Relaxed structures from a DFT study of O on C's site next to Ti on Si's site in SiC (P63mc); 4H polytype

They can include metastable forms, forms that only their symmetry keeps from distorting, and reference structures, such as a clean host or a free molecule. Many lattices were held, and may come from another functional. Learned potentials proposed many of the starting structures, and made any amorphous part.

A supercell with the defect (47 C, 1 O, 47 Si and 1 Ti atoms, charge -1, net moment 1 μB), relaxed in r2SCAN:
96
Lattice="9.2337 5.3311 0 -9.2337 5.3311 0 0 5.3311 10.0772" pbc="T T T"
Si 1.571 2.682 0.002
Si -6.135 5.33 0.003
Si -3.062 5.321 0.003
Si 0.01 5.353 0.006
Si 1.539 8.016 0.004
Si -1.447 2.772 0.122
Si -9.095 5.358 0.123
C 1.55 2.671 1.892
C -6.147 5.336 1.892
C -3.072 5.335 1.893
C 0.01 5.342 1.899
C 3.089 5.333 1.877
C 6.2 5.359 1.877
C -4.609 8.005 1.878
C -1.534 8.001 1.889
C 1.548 8.001 1.894
C 4.621 7.992 1.882
C -1.52 2.718 1.967
C 0.057 10.652 1.967
Si -4.616 4.433 2.505
Si 1.556 4.45 2.521
Si 4.673 4.476 2.472
Si -6.14 7.117 2.522
Si -3.076 7.119 2.514
Si 0.004 7.119 2.522
Si 3.087 7.101 2.512
Si 6.167 7.089 2.51
Si -1.549 9.792 2.51
Si 0.022 1.786 2.559
Si -1.531 4.476 2.562
Si 1.571 9.762 2.561
C 1.537 4.437 4.411
C -1.543 4.455 4.436
C -6.156 7.107 4.417
C -3.082 7.104 4.406
C 0.002 7.109 4.412
C 3.071 7.097 4.405
C 6.159 7.113 4.421
C -4.615 9.778 4.393
C -1.533 9.768 4.416
C 1.544 9.761 4.437
C 4.593 9.755 4.378
C 0.008 12.436 4.437
Si -3.116 5.317 5.011
Si -0.002 5.34 5.047
Si 3.079 5.323 5.03
Si -4.614 8.009 5.025
Si -1.539 7.994 5.038
Si 1.538 7.986 5.047
Si 4.608 7.986 5.024
Si 7.695 8 5.042
Si -3.076 10.66 5.033
Si -0.004 10.651 5.047
Si 3.074 10.655 5.035
Si -7.694 7.999 5.052
C 6.035 10.596 6.845
C -0.015 5.337 6.919
C -4.62 8.006 6.909
C -1.546 7.98 6.913
C 1.527 7.986 6.935
C 4.583 7.966 6.903
C -3.085 10.648 6.934
C -0.016 10.65 6.933
C -6.174 10.652 6.922
C 3.04 10.652 6.909
C -1.535 13.322 6.921
C 1.524 13.33 6.942
Si -1.668 6.147 7.472
Si 6.128 8.832 7.53
Si 3.069 8.881 7.549
Si 4.559 11.561 7.531
Si 1.519 6.212 7.556
Si -6.161 8.883 7.558
Si -3.067 8.857 7.56
Si -0.019 8.869 7.556
Si -4.632 11.533 7.552
Si -1.548 11.547 7.56
Si 1.517 11.549 7.559
Si -0.023 14.245 7.567
C 6.147 8.742 9.37
C 3.087 8.892 9.444
C 4.495 11.616 9.369
C 1.577 6.236 9.459
C -3.031 8.829 9.472
C -6.157 8.903 9.455
C 0.034 8.911 9.461
C -4.615 11.523 9.451
C -1.523 11.54 9.457
C 1.518 11.573 9.455
C -0.03 14.288 9.475
Ti 6.37 10.777 9.637
O -1.124 6.459 10.011
Si 3.084 10.681 10.062
Si -4.602 13.322 10.062
Si -1.56 13.329 10.075
Si 4.609 13.305 10.072

A supercell with the defect (47 C, 1 O, 47 Si and 1 Ti atoms, charge -1, net moment 1 μB), relaxed in HSE06:
96
Lattice="9.2337 5.3311 0 -9.2337 5.3311 0 0 5.3311 10.0772" pbc="T T T"
Si 1.571 2.683 0.001
Si -6.135 5.331 0.001
Si -3.062 5.321 0.001
Si 0.011 5.353 0.004
Si 1.539 8.017 0.002
Si -1.446 2.775 0.125
Si -9.092 5.357 0.127
C 1.549 2.67 1.892
C -6.147 5.336 1.891
C -3.072 5.335 1.891
C 0.01 5.342 1.897
C 3.089 5.333 1.875
C 6.199 5.358 1.895
C -4.609 8.005 1.876
C -1.535 8.001 1.887
C 1.548 8.001 1.892
C 4.621 7.991 1.88
C -1.521 2.72 1.971
C 0.058 10.65 1.971
Si -4.617 4.432 2.501
Si 1.556 4.45 2.519
Si 4.671 4.475 2.476
Si -6.14 7.117 2.52
Si -3.077 7.119 2.511
Si 0.004 7.119 2.52
Si 3.087 7.1 2.51
Si 6.166 7.091 2.516
Si -1.548 9.79 2.517
Si 0.021 1.786 2.559
Si -1.531 4.477 2.561
Si 1.573 9.76 2.562
C 1.537 4.437 4.41
C -1.543 4.455 4.434
C -6.157 7.107 4.416
C -3.084 7.105 4.403
C 0.002 7.109 4.411
C 3.07 7.096 4.404
C 6.158 7.115 4.424
C -4.617 9.777 4.395
C -1.532 9.768 4.419
C 1.544 9.76 4.437
C 4.591 9.754 4.373
C 0.007 12.436 4.438
Si -3.118 5.316 5.002
Si -0.003 5.339 5.045
Si 3.078 5.322 5.029
Si -4.615 8.009 5.024
Si -1.54 7.992 5.037
Si 1.538 7.985 5.046
Si 4.607 7.987 5.023
Si 7.695 8.001 5.041
Si -3.077 10.66 5.032
Si -0.004 10.651 5.047
Si 3.074 10.655 5.033
Si -7.694 7.999 5.051
C 6.036 10.596 6.833
C -0.015 5.335 6.916
C -4.62 8.004 6.909
C -1.548 7.978 6.911
C 1.526 7.985 6.935
C 4.582 7.967 6.902
C -3.085 10.649 6.934
C -0.017 10.65 6.933
C -6.174 10.651 6.921
C 3.04 10.652 6.907
C -1.536 13.323 6.921
C 1.524 13.33 6.942
Si -1.669 6.144 7.473
Si 6.126 8.837 7.527
Si 3.068 8.881 7.548
Si 4.562 11.557 7.528
Si 1.518 6.211 7.555
Si -6.161 8.882 7.558
Si -3.066 8.858 7.559
Si -0.021 8.868 7.555
Si -4.632 11.534 7.551
Si -1.548 11.548 7.559
Si 1.517 11.548 7.558
Si -0.022 14.245 7.566
C 6.148 8.75 9.37
C 3.087 8.893 9.443
C 4.502 11.612 9.369
C 1.576 6.237 9.457
C -3.031 8.829 9.471
C -6.157 8.903 9.454
C 0.034 8.911 9.46
C -4.615 11.524 9.45
C -1.523 11.541 9.456
C 1.519 11.573 9.454
C -0.029 14.288 9.474
Ti 6.382 10.784 9.678
O -1.124 6.459 10.036
Si 3.086 10.681 10.059
Si -4.601 13.324 10.059
Si -1.561 13.329 10.071
Si 4.609 13.303 10.069

A supercell with the defect (47 C, 1 O, 47 Si and 1 Ti atoms, charge -1, net moment 1 μB), relaxed in PBEsol:
96
Lattice="9.2337 5.3311 0 -9.2337 5.3311 0 0 5.3311 10.0772" pbc="T T T"
Si 1.569 2.682 0.003
Si -6.137 5.33 0.005
Si -3.063 5.322 0.004
Si 0.009 5.351 0.007
Si -1.556 7.996 0.003
Si 1.539 8.017 0.005
Si 4.609 7.979 0
Si -1.454 2.773 0.116
Si -9.097 5.351 0.119
C 6.198 5.359 1.837
C 1.549 2.671 1.893
C -6.148 5.337 1.894
C -3.072 5.335 1.895
C 0.01 5.341 1.9
C 3.088 5.333 1.879
C -4.609 8.004 1.882
C -1.533 8 1.891
C 1.547 8.001 1.895
C 4.62 7.994 1.885
C -1.52 2.714 1.964
C 0.054 10.653 1.964
Si -4.616 4.434 2.507
Si 1.555 4.449 2.524
Si 4.673 4.477 2.466
Si -6.141 7.117 2.525
Si -3.075 7.118 2.517
Si 0.005 7.118 2.524
Si 3.086 7.102 2.514
Si 6.166 7.087 2.501
Si -1.551 9.793 2.501
Si 0.021 1.786 2.557
Si -1.531 4.476 2.563
Si 1.572 9.762 2.562
C 1.537 4.437 4.414
C -1.541 4.454 4.439
C -6.155 7.107 4.42
C -3.08 7.103 4.41
C 0.004 7.109 4.414
C 3.072 7.097 4.406
C 6.16 7.109 4.414
C -4.612 9.779 4.387
C -1.534 9.769 4.41
C 1.545 9.761 4.439
C 4.596 9.756 4.381
C 0.009 12.436 4.437
Si -3.112 5.317 5.018
Si 3.081 5.324 5.029
Si -4.612 8.01 5.025
Si -1.537 7.994 5.038
Si 4.611 7.986 5.023
Si 7.695 7.998 5.04
Si -3.075 10.66 5.033
Si -0.004 10.65 5.045
Si 3.077 10.655 5.038
Si -0.001 5.342 5.051
Si -7.694 7.999 5.055
Si 1.54 7.986 5.05
C -0.016 5.341 6.927
C -4.619 8.009 6.91
C -1.542 7.982 6.916
C 1.53 7.988 6.937
C 4.586 7.965 6.904
C -3.084 10.647 6.934
C 6.038 10.598 6.858
C -6.173 10.651 6.921
C -0.016 10.651 6.933
C 3.042 10.652 6.914
C -1.535 13.321 6.921
C 1.523 13.331 6.945
Si -1.662 6.155 7.468
Si 6.131 8.832 7.532
Si 4.562 11.566 7.534
Si 1.522 6.213 7.556
Si -6.161 8.883 7.559
Si -3.067 8.857 7.563
Si -0.016 8.872 7.556
Si 3.072 8.882 7.551
Si -4.631 11.533 7.552
Si -1.548 11.547 7.559
Si 1.517 11.551 7.56
Si -0.026 14.246 7.57
C 6.148 8.746 9.378
C 3.087 8.893 9.446
C 4.501 11.615 9.379
C 1.576 6.237 9.457
C -3.035 8.832 9.471
C -6.158 8.902 9.455
C 0.034 8.911 9.46
C -4.615 11.524 9.451
C -1.524 11.54 9.457
C 1.518 11.573 9.456
C -0.031 14.285 9.475
Ti 6.349 10.762 9.614
O -1.142 6.447 9.976
Si 3.081 10.679 10.066
Si -4.607 13.32 10.067

A supercell with the defect (47 C, 1 O, 47 Si and 1 Ti atoms, charge -1, net moment 1 μB), relaxed in RPBE:
96
Lattice="9.2337 5.3311 0 -9.2337 5.3311 0 0 5.3311 10.0772" pbc="T T T"
Si 1.571 2.683 0.003
Si -6.134 5.331 0.004
Si -3.062 5.322 0.003
Si 0.011 5.353 0.007
Si -1.556 7.995 0.001
Si 1.54 8.017 0.004
Si -1.451 2.78 0.117
Si -9.09 5.351 0.119
C 6.198 5.358 1.848
C 1.549 2.671 1.893
C -6.147 5.337 1.894
C -3.072 5.335 1.894
C 0.01 5.342 1.9
C 3.088 5.332 1.879
C -4.61 8.004 1.881
C -1.533 8 1.891
C 1.548 8.001 1.894
C 4.621 7.993 1.884
C -1.521 2.715 1.966
C 0.054 10.653 1.966
Si -4.616 4.434 2.507
Si 1.555 4.449 2.524
Si 4.673 4.476 2.468
Si -6.141 7.117 2.525
Si -3.075 7.118 2.517
Si 0.005 7.119 2.524
Si 3.086 7.101 2.514
Si 6.166 7.087 2.504
Si -1.551 9.792 2.505
Si 0.021 1.786 2.558
Si -1.531 4.477 2.563
Si 1.572 9.761 2.562
C 1.536 4.437 4.414
C -1.542 4.454 4.438
C -6.156 7.107 4.419
C -3.081 7.104 4.409
C 0.003 7.109 4.414
C 3.071 7.097 4.406
C 6.159 7.11 4.416
C -4.614 9.779 4.388
C -1.535 9.768 4.412
C 1.544 9.761 4.438
C 4.595 9.755 4.379
C 0.008 12.436 4.437
Si -3.114 5.317 5.015
Si 3.08 5.323 5.03
Si -4.613 8.01 5.025
Si -1.538 7.993 5.039
Si 1.54 7.986 5.05
Si 4.61 7.986 5.023
Si 7.695 7.998 5.04
Si -3.076 10.659 5.033
Si -0.005 10.65 5.046
Si 3.076 10.655 5.036
Si -0.002 5.342 5.052
Si -7.694 7.999 5.055
C -0.017 5.341 6.927
C -4.62 8.009 6.909
C -1.543 7.979 6.918
C 1.529 7.987 6.938
C 4.585 7.965 6.904
C -3.084 10.647 6.934
C 6.033 10.595 6.852
C -6.173 10.651 6.921
C -0.016 10.651 6.933
C 3.04 10.652 6.912
C -1.535 13.321 6.92
C 1.522 13.332 6.945
Si -1.667 6.15 7.47
Si 6.131 8.831 7.531
Si 4.56 11.566 7.533
Si 1.522 6.213 7.556
Si -6.162 8.883 7.559
Si -3.067 8.856 7.563
Si -0.016 8.871 7.556
Si 3.071 8.882 7.551
Si -4.631 11.532 7.552
Si -1.548 11.546 7.56
Si 1.516 11.55 7.56
Si -0.026 14.246 7.57
C 6.148 8.739 9.376
C 3.089 8.894 9.446
C 4.494 11.618 9.375
C 1.581 6.238 9.457
C -3.034 8.832 9.471
C -6.157 8.904 9.455
C 0.037 8.915 9.459
C -4.614 11.523 9.451
C -1.523 11.54 9.457
C 1.518 11.574 9.456
C -0.03 14.285 9.475
Ti 6.351 10.765 9.617
O -1.128 6.456 9.97
Si 3.08 10.68 10.066
Si -4.606 13.318 10.066
Si 4.608 13.31 10.075
